HSE06 hybrid DFT gives Cr on Ga's site in wurtzite GaN (space group P63mc) (charge +1, spin 1, about C3v symmetry, nucleus: Ga with 4 N at 1.93 to 2.00 Å, 3.18 Å from the atom with the most spin, mean of 3 alike) (remark: the isotropic part lacks core polarization) a ⁶⁹Ga A-tensor eigenvalue of least magnitude of 24.6 MHz, an intermediate-magnitude principal value of the ⁶⁹Ga hyperfine tensor of 24.7 MHz and a largest-magnitude principal value of the ⁶⁹Ga hyperfine tensor of 30.1 MHz.